[PBE] BiSbNi₂ (#187) (remark: doubtful: it includes the strain energy of another functional's geometry): mixing energy relative to BiNi and SbNi in the P63/mmc structure = 9.508 meV/atom